Calculations on LaSn2Pb intermetallic (space group #123) with vdW-DF yield an electronic density of states near the Fermi level (within about 0.4 eV) of 0.596 states/eV per atom.
With PBE, we obtain for CSi5 (space group #156) an electronic density of states near the Fermi level (within about 0.4 eV) of 0.104 states/eV per atom.
With PBEsol, we obtain for MAX-phase CGaMo2 an electronic density of states near the Fermi level (within about 0.4 eV) of 0.587 states/eV per atom.
With PBE, we obtain for KAu4Sn2 intermetallic (space group #140) an electronic density of states near the Fermi level (within about 0.4 eV) of 0.342 states/eV per atom.
With LAK, we obtain for a neutral Co vacancy in B2 CoAl (space group Pm-3m) (32-atom cell) an electronic density of states near the Fermi level (within about 0.4 eV) of 0.317 states/eV per atom.
With PBE, we obtain for neutral Ta_Nb (site 2 of 2) in TaNb3N4 (tantalum niobium nitride) (space group #187) (periodic cell with 32 atoms) an electronic density of states near the Fermi level (within about 0.4 eV) of 0.192 states/eV per atom.
With PBEsol, we obtain for Hf_Ta in WC-type NTa (on 1 of 18 sublattice sites) (remark: doubtful) an electronic density of states near the Fermi level (within about 0.4 eV) of 0.143 states/eV per atom.
With PW91, we obtain for Ge5Si6Sn (space group #156) an electronic density of states near the Fermi level (within about 0.4 eV) of 0.075 states/eV per atom.
Calculations on neutral Va_Sn (site 1 of 3) in Au5CuSn6 intermetallic (space group #164) (periodic cell with 36 atoms) with r²SCAN yield an electronic density of states near the Fermi level (within about 0.4 eV) of 0.347 states/eV per atom.
Calculations on PtPdSi2 (platinum palladium silicide) (space group #11) (-3% biaxial strain in the (010) plane, indexed on the ordered cell) with PBE yield an electronic density of states near the Fermi level (within about 0.4 eV) of 0.229 states/eV per atom.
With PBEsol, we obtain for W substituting for V (5-fold site) in AlVC2 (space group P3m1) (under +2% of biaxial strain in the (0001) plane (on the ordered crystal's own axes), 1 in 8) an electronic density of states near the Fermi level (within about 0.4 eV) of 0.356 states/eV per atom.
With r²SCAN, we obtain for a neutral Ge vacancy (site 6 of 6) in SnPbSi4Ge6 (space group Pm) (24-atom cell) an electronic density of states near the Fermi level (within about 0.4 eV) of 0.211 states/eV per atom.
With LAK, we obtain for neutral N_i in HfB2 (hafnium boride) (space group #164) (periodic cell with 54 atoms) an electronic density of states near the Fermi level (within about 0.4 eV) of 0.110 states/eV per atom.
With PBE, we obtain for a neutral Al vacancy in Zr5Al2C3 (space group C2/m) (30-atom cell) an electronic density of states near the Fermi level (within about 0.4 eV) of 0.415 states/eV per atom.
With PBEsol, we obtain for neutral Va_Se (next to 3 Ge and 3 Se) in GeSb2Se4 (space group #166) (periodic cell with 28 atoms) an electronic density of states near the Fermi level (within about 0.4 eV) of 0.364 states/eV per atom.
Calculations on Zn_Ni in MnCoPdNi intermetallic (space group #47) (x_Zn = 25%) with PBE yield an electronic density of states near the Fermi level (within about 0.4 eV) of 1.074 states/eV per atom, a spin polarization P close to the Fermi level of -31.04 %, a net spin magnetic moment per cell of 23.2 μ_B and a maximum local spin moment of 3.381 μ_B.
Calculations on P substituting for Se in HfZrCSe (space group R3m) (under -2.4% of biaxial strain in the (0001) plane, 25% P) with SCAN yield an electronic density of states near the Fermi level (within about 0.4 eV) of 0.232 states/eV per atom.
Calculations on body-centered tetragonal In with PBE yield an electronic density of states near the Fermi level (within about 0.4 eV) of 0.417 states/eV per atom.
Calculations on Sb_Si (site 2 of 4) in Ir2PtNiSi4 (iridium platinum nickel silicide) (space group #6) (on 1 of 16 sublattice sites) with PBE yield an electronic density of states near the Fermi level (within about 0.4 eV) of 0.265 states/eV per atom.
With rSCAN, we obtain for Sc_Ta in MoS3SeTa (space group #156) (on 1 of 4 sublattice sites) an electronic density of states near the Fermi level (within about 0.4 eV) of 0.215 states/eV per atom.
Calculations on AlB2-type B2Zr with PW91 yield an electronic density of states near the Fermi level (within about 0.4 eV) of 0.097 states/eV per atom.
With RPBE, we obtain for A15-type GeV3 (remark: doubtful: the average over energy may be far from the value at the Fermi level itself, and can even change the other way) an electronic density of states near the Fermi level (within about 0.4 eV) of 1.120 states/eV per atom.
Calculations on Pb_Mo (next to 4 Mo and 8 Ru) in Mo3Ru5 intermetallic (space group #25) (+3% biaxial strain in the (001) plane ({10-10} of the parent hexagonal lattice), 1 in 12 substituted) with optB86b-vdW yield an electronic density of states near the Fermi level (within about 0.4 eV) of 0.972 states/eV per atom.
With r²SCAN, we obtain for NaLiNb4O10 (space group C2/m) an electronic density of states near the Fermi level (within about 0.4 eV) of 0.185 states/eV per atom.
Calculations on neutral Va_Te (next to 3 Ta) in TaWTe4 (tantalum tungsten telluride) (space group #187) (periodic cell with 24 atoms) with optB88-vdW (remark: doubtful) yield an electronic density of states near the Fermi level (within about 0.4 eV) of 0.378 states/eV per atom.
With PBE, we obtain for As_C (next to 1 Si and 3 Ta) in C2SiTa (space group #156) (x_As = 6.25%) an electronic density of states near the Fermi level (within about 0.4 eV) of 0.278 states/eV per atom.
Calculations on neutral Va_O (site 2 of 2) in 4H-BaO3Ru (space group #194) (periodic cell with 40 atoms) with r²SCAN (remark: doubtful) yield an electronic density of states near the Fermi level (within about 0.4 eV) of 0.621 states/eV per atom.
Calculations on Hf2Nb2Mo2C5 (hafnium niobium molybdenum carbide) (space group #8) with PBEsol yield an electronic density of states near the Fermi level (within about 0.4 eV) of 0.351 states/eV per atom.
Calculations on Ti_Nb in CInNb2 MAX phase (on 1 of 16 sublattice sites) with PBEsol yield an electronic density of states near the Fermi level (within about 0.4 eV) of 0.431 states/eV per atom.
Calculations on Pt_Ru in cubic Laves phase LaRu2 (on 1 of 16 sublattice sites) with r²SCAN yield an electronic density of states near the Fermi level (within about 0.4 eV) of 1.222 states/eV per atom.
Calculations on neutral Va_N (next to 3 Cu) in CuGa2N4Si (space group #187) (periodic cell with 32 atoms) with PBEsol yield an electronic density of states near the Fermi level (within about 0.4 eV) of 0.288 states/eV per atom.
Calculations on neutral Va_Pt in ZrPtSi2 (zirconium platinum silicide) (space group #26) (periodic cell with 32 atoms) with r²SCAN yield an electronic density of states near the Fermi level (within about 0.4 eV) of 0.451 states/eV per atom.